{"formula": "ErSF", "sg": "P4/nmm", "case": "at 600 K", "xc": "DFT-r2SCAN", "size of cubic forces relative to harmonic forces in per cent for classical thermal motion": 19, "4ph percentage of the scattering rate of heat-carrying modes": 12, "percentage of κ_lat carried by phonon coherences": 12}
{"formula": "ThCaCs₂Te₄", "sg": "P2/m", "case": "at 300 K", "xc": "r2SCAN+rVV10", "size of cubic forces relative to harmonic forces in per cent for classical thermal motion": 22, "4ph percentage of the scattering rate of heat-carrying modes": 9, "percentage of κ_lat carried by phonon coherences": 5}
{"formula": "Tl₃AsO₄", "sg": "P6₃", "case": "at 300 K", "xc": "DFT-r2SCAN", "size of cubic forces relative to harmonic forces in per cent for classical thermal motion": 18, "4ph percentage of the scattering rate of heat-carrying modes": 28, "percentage of κ_lat carried by phonon coherences": 26}
{"formula": "Cd₇MgTe₈", "sg": "F4̄3m", "case": "at 300 K", "xc": "r2SCAN+rVV10", "size of cubic forces relative to harmonic forces in per cent for classical thermal motion": 24, "4ph percentage of the scattering rate of heat-carrying modes": 34}
{"formula": "TiAl3-type InPd₃", "case": "at 600 K", "xc": "DFT-r2SCAN", "size of cubic forces relative to harmonic forces in per cent for classical thermal motion": 29, "4ph percentage of the scattering rate of heat-carrying modes": 19, "percentage of κ_lat carried by phonon coherences": 11}
{"formula": "FeSn₂B₂O₆", "sg": "C2/m", "case": "at 300 K", "xc": "r2SCAN+U+rVV10", "size of cubic forces relative to harmonic forces in per cent for classical thermal motion": 14, "4ph percentage of the scattering rate of heat-carrying modes": 10, "percentage of κ_lat carried by phonon coherences": 10}
{"formula": "Pd₂Y₂O₅", "sg": "P4₂/m", "case": "at 600 K", "xc": "DFT-r2SCAN", "size of cubic forces relative to harmonic forces in per cent for classical thermal motion": 22, "4ph percentage of the scattering rate of heat-carrying modes": 16, "percentage of κ_lat carried by phonon coherences": 16}
{"formula": "Zr3Ge", "sg": "P42/n", "case": "at 300 K", "xc": "DFT-r2SCAN", "size of cubic forces relative to harmonic forces in per cent for classical thermal motion": 14, "4ph percentage of the scattering rate of heat-carrying modes": 4, "percentage of κ_lat carried by phonon coherences": 6}